Ba2ZrTiO6 (space group Fm-3m), gap: HSE06, wavelength: 193, period: 100, width: 30, height: 150 by Meep, on r2SCAN with the gap of HSE06 → wire-grid PER at 193 nm 10.4 dB, wire-grid transmittance T at λ = 193 nm 53 %
CuAl2-type iron digermanide by r²SCAN → magnetic moment per atom 0.00 Bohr magnetons per atom
TlPb₂BiSe₄(011̄8) surface (space group R3̄m, #166) by r2SCAN+rVV10 → surface energy per unit area 0.36 J m-2
LiPt2Be2 (space group I4/mmm) by r²SCAN → D_calc 9.94 g/cm³, ΔE vs. competing phases 246 meV atom⁻¹, crystal binding energy relative to isolated atoms 4.62 eV/atom, density of states at the Fermi energy 0.26 per eV per atom
Cu₂O₃ (copper(III) oxide) (space group Fdd2, #43), temperature: 900, bands: hse06, carriers: electrons, doping: 19 by phonons at Γ and the response to a field (r2SCAN) → total (electronic + ionic) dielectric constant passed to AMSET 16.2, effective polar phonon energy 59 meV
AlB2 (space group Immm) by r²SCAN → D_calc 2.94 g/cm³, ΔE vs. competing phases 108 meV atom⁻¹, crystal binding energy relative to isolated atoms 5.27 eV/atom, density of states at the Fermi energy 0.17 per eV per atom; vs experiment: AlB2 (hexagonal, P6/mmm): density 3.19 g/cm³ (X-ray)
Y2Si7O2 (space group R-3m) by r²SCAN → modulus of elasticity in shear 64 GPa, modulus of elasticity 159 GPa
Cu₃MoO₆ (space group Ia3̄, #206) by r2SCAN+U → calculated minimum vertical gap between the valence and conduction bands 1.64 eV
CsKSb (space group Pnma, #62) by Slack's formula on r2SCAN+rVV10's elastic constants → κ_L (Slack, 300 K) 0.4 W m-1 K-1
Cs2Si2Te5 (space group P213) by r2SCAN+rVV10 → D_calc 4.21 g/cm³, ΔE vs. competing phases 33 meV atom⁻¹, crystal binding energy relative to isolated atoms 3.22 eV/atom
LaAlN₂ (space group P3₁21, #152) by HSEsol → calculated minimum vertical gap between the valence and conduction bands 3.94 eV, D_calc 5.65 g/cm³, ΔE vs. competing phases -4 meV atom⁻¹
Ga₃Al (space group Pm3̄m, #221) by r²SCAN → D_calc 5.72 g/cm³, ΔE vs. competing phases 130 meV atom⁻¹, crystal binding energy relative to isolated atoms 2.90 eV/atom, density of states at the Fermi energy 0.37 per eV per atom